First-principles data

RuTi (space group Pm-3m, #221), interstitial O diffusion, at the highest-energy saddle point for 3D diffusion, O coordinated by 2 Ti and 3 Ru by DFT-r2SCAN => shortest O-Ti interatomic distance 1.84 Å, shortest O-Ru interatomic distance 2.02 Å, distance from O to the nearest ideal Ti lattice site 1.58 Å, O jump distance 2.17 Å